Computed values

CuRhTi in C2/c, +4.5% (010) biaxial strain, out-of-plane dimension fixed | AM05 | D(E) averaged from about 0.2 eV below to about 0.2 eV above E$_{F}$: 0.571 states/eV per atom
Co$_{2}$NbTaSi$_{2}$ in P$\bar{4}$m2 | RPA@r2SCAN | ΔE$_{mix}$ vs. F$\bar{4}$3m NbCoSi and F$\bar{4}$3m TaCoSi: -0.453 meV atom⁻¹
BiTeF in P6$_{3}$mc, +2% (0001) biaxial strain, out-of-plane dimension fixed | PET-MAD-S 1.6 (machine-learned potential) | strain energy: 6.716 meV atom⁻¹ | mean biaxial stress (tension positive): 1.843 GPa
PbHf$_{3}$O$_{8}$ in Immm, -2% biaxial strain parallel to (001) | SevenNet-0 (machine-learned potential) | strain energy: 15.30 meV atom⁻¹ | mean biaxial stress (tension positive): -9.806 GPa
Zn$_{4}$S$_{2}$SeTe in Cm, using the Sn$_{4}$S$_{2}$SeTe cell parameters | r2SCAN | theoretical smallest valence-to-conduction band gap at the same k-point: 1.702 eV
CuBiSe2 in R3m | HSE06 | theoretical band gap E$_{g}$: 0.7 eV
B19 AuTi | MS-B86bl | theoretical band gap E$_{g}$: 0.0 eV
CdCu$_{2}$SiSe$_{2}$Te$_{2}$ in C2 | HLE17 | m$_{h}$* (harmonic average over directions): 0.334 m_0
CdFr$_{2}$Te$_{2}$ in Ibam | r2SCAN | lowest Γ-point phonon frequency excluding acoustic modes (imaginary reported as negative): 30.49 cm^-1 | orientationally averaged electronic relative permittivity ε$_{r}$,∞: 4.484 | isotropically averaged refractive index n(λ → ∞): 2.118
Ga$_{6}$Sb$_{3}$Se$_{2}$S in C2/m | PET-OMAD-S (machine-learned potential) | compression modulus: 63 GPa
Sb$_{3}$AsN$_{4}$O$_{4}$ in P1 | PBEsol | m$_{h}$* (harmonic average over directions): 2.356 m_0 | Hill-averaged shear modulus G$_{H}$: 12.34 GPa | VRH Young's modulus: 31.62 GPa | highest phonon frequency at q = 0 for the cell used in the calculation: 887.6 cm^-1 | ΔE$_{mix}$ vs. Cc SbNO and Cc AsNO: -0.955 meV atom⁻¹ | Hill-averaged Poisson ratio: 0.281
indium arsenate (InAsO$_{4}$) in I4$_{1}$/a | r2SCAN+rVV10 | CBM effective mass: 0.23 m_0
PtSn$_{2}$S$_{5}$Se in P3m1 | r2SCAN+rVV10 | formation energy per atom: -0.5 eV/atom
Sb$_{3}$InSe$_{2}$S$_{2}$Te$_{2}$ in Cm, using the Sb$_{3}$GaSe$_{2}$S$_{2}$Te$_{2}$ cell parameters | r2SCAN+D3(BJ) (remark: without LO-TO splitting) | highest phonon wavenumber at q = 0 (without LO–TO splitting): 263 cm^-1
LiPF6 in Fm-3m | vdW-DF3-opt1 | theoretical smallest valence-to-conduction band gap at the same k-point: 7.646 eV
niobium monoxide (NbO) in Pm$\bar{3}$m, under 7.5 GPa | BEEF-vdW | D(E) averaged from about 0.2 eV below to about 0.2 eV above E$_{F}$: 0.381 states/eV per atom